Simulation summary

The Ti–Zn complex (TiAl–ZnAl) in w-aluminum nitride (charge -1, spin 1/2, about Cs symmetry, nucleus: Ti with 4 N at 1.90 to 2.10 Å, part of the defect and with the most spin) was studied in r2SCAN on HSE06 geometries (remark: transition-metal guests' couplings missed their lab check; much of the isotropic part may be the PAW potential's error; the orbital term is left out, and may be large; in a test radical the isotropic part was over 25% off the all-electron value), where its isotropic ⁴⁷Ti hyperfine coupling a equals 25.9 MHz.
The Ca–Si complex (CaHf–SiHf) in monoclinic hafnia (charge -1, spin 1/2, about C1 symmetry, nucleus: Ca with 7 O at 2.19 to 2.78 Å, part of the defect, 2.78 Å from the atom with the most spin) was studied in HSE06 (remark: this charge is never the stable one), where its quadrupole coupling eQVzz/h of ⁴³Ca equals -6.03 MHz, its field-gradient asymmetry η equals 0.65, its net spin on the atom (in its Voronoi cell) equals 0.003 electrons and its net p spin on the atom (in its PAW sphere) equals 0.001 electrons.
Within harmonic transition-state theory on RPBE//rev-vdW-DF2, Si2H6* dissociation to 2 SiH3* on NiSi(111) (mixed Ni/Si termination) with a CO coverage of 8.6 nm⁻² (1.16 nm² surface supercell) (remark: the surface itself rearranges; the saddle has no imaginary mode on a rigid slab; the layer rearranges into a higher form than its reference, and a lower one may exist; DFT didn't follow the whole path; the reactant is unbound in this method, so this means little) is found to have a log10 of the forward rate constant in s⁻¹ (200 °C) of -22.7, a log10 of the forward rate constant in s⁻¹ (300 °C) of -17.0 and a log10 of the forward rate constant in s⁻¹ (400 °C) of -13.1.
In2O3 in the Ia-3 structure with 3.12% substitution of In by Re (9.5×10²⁰ cm⁻³) (neutral dopant in a periodic supercell, site coordinated by 6 O, undoped r2SCAN lattice parameters, site symmetry -3, without SOC) was studied in TASK on r2SCAN geometries (remark: not checked against measurements), where its shift on doping of the lowest level into which the valence band edge splits (majority spin) equals -0.355 eV, its spectral weight of the lowest level into which the valence band edge splits (majority spin) equals 7 %, its shift on doping of the second-lowest level into which the valence band edge splits (majority spin) equals -0.041 eV and its spectral weight of the second-lowest level into which the valence band edge splits (majority spin) equals 81 %.